r²SCAN gives the (010) surface of CuSnSbSe3 (P21/m) (6.0 Å film) an electron affinity (EA) of 4.19 eV. r²SCAN predicts that the (001) surface plane of Sc4AsSe4 (I4/m) (10.8 Å film) has a specific surface energy of 0.42 J/m^2. GGA-PBEsol predicts that the (11-20) surface plane of Hf2CSb (R-3m) (6.8 Å film) has a WF of 3.96 eV. GGA-PBEsol gives PdAuNiSn2 (P3m1) a density of states within about 0.4 eV of the Fermi energy of 0.378 states/eV per atom. PET-MAD-S 1.6+D3(BJ) (machine-learned potential) gives the point defect Bi_Te in ordered W0.75Mo0.25S1.75Te0.25 (P3m1) (1 in 4) a ΔE_sub of 0.78 eV. GGA-PBEsol gives the (100) surface plane of Zr2AuAl2 (P4/mbm) (13.1 Å film) a WF of 3.83 eV. HSE predicts that the (11-20) surface plane of EuAuAs (P6_3/mmc) (8.8 Å film) (remark: doubtful: it includes the strain energy of another functional's geometry) has a specific surface energy of 0.86 J/m^2. PBEsol+SOC predicts that the neutral point defect V_Al (site 3 of 6) in ordered Sc0.125In0.125Al0.75N (P3m1) (48-atom cell) has a total magnetic moment per cell of 2.999 μ_B, a maximum site-projected spin moment of 0.464 μ_B and a largest single-atom μ_orb (magnitude) of 0.003 μ_B. r2SCAN+SOC gives Zr substituting for Ir in IrSn2 (Fm-3m) (1 in 8) a density of states within about 0.4 eV of the Fermi energy of 0.415 states/eV per atom. r²SCAN predicts that the neutral point defect Al_i in Zr3AlS (Cmcm) (30-atom cell, from the pure elements) has a formation enthalpy of 2.23 eV. SG4 predicts that the (001) surface plane of CsHg2GaSe4 (I222) (9.1 Å film) has an electron affinity (EA) of 3.59 eV. DFT-LDA predicts that Ru2CoCu4Al (R3m) has a density of states within about 0.4 eV of the Fermi energy of 0.838 states/eV per atom, a spin polarisation near the Fermi level of -15.69 % and a maximum site-projected spin moment of 1.464 μ_B. GGA-PBEsol gives the point defect Nb_Ce in fluorite CeO2 (1 in 8) a lattice parameter along the a axis of 5.395 Å, a doped-site bond distance d_avg, averaged over the 8 nearest neighbours of 2.227 Å and a change in cell volume per atom of -0.158 %. r2SCAN+rVV10 gives the neutral point defect Rh_Fe in FeRhNi2 (P4/mmm) (32-atom cell, from the pure elements) (remark: doubtful: it includes the strain energy of another functional's geometry) a formation enthalpy of 0.80 eV. RS-DDH gives MgLi2SiSe4 (I-42m) a calculated energy band gap of 3.72 eV. r²SCAN gives CaTi2WO8 (C2/m) (remark: doubtful) an electron band mass of 1.33 m0.